## unsupported (110) nanosheet comprising 2 cationic layers of t-HfO$_2$ (P42/nmc), indexing cell: 3.6 × 3.6 × 5.2 Å, adsorbates: none, symmetry: constrained
r2SCAN+rVV10 results
remark: not checked against measurements
relative energy of the parent bulk polymorph, referenced to bulk monoclinic P21/c: 127.8 meV per cation

## substrate-free ZrO$_2$ film 2 cation layers thick, cut parallel to the (100) plane of the cubic Fm-3m crystal, pristine surface, fixed symmetry
PBEsol on r2SCAN+rVV10 geometries results
remark: not checked against measurements
relative energy of the parent bulk polymorph, referenced to bulk monoclinic P21/c: 143.3 meV per cation

## unsupported (112) nanosheet comprising 8 cationic layers of t-Hf$_{0.5}$Zr$_{0.5}$O$_2$ (P42/nmc), indexed with a = 3.6 Å, b = 3.6 Å, c = 5.2 Å, alternating Hf/Zr layers, coverage of 1 H$_2$O per 37 Å² surface cell on each side
LDA on r2SCAN+rVV10 geometries results
remark: not checked against measurements
relative energy of the parent bulk polymorph, referenced to bulk monoclinic P21/c: 84.7 meV per cation